InGaZnO4 (R3m) with Nb on 25% of the Zn sites (3.1×10²¹ cm⁻³), crystal with Ga and Zn in separate layers, periodic array of neutral dopants, at the undoped r2SCAN lattice, no spin-orbit coupling by HSE06 on r2SCAN geometries (remark: not checked against measurements) → calculated undoped host band gap 2.996 eV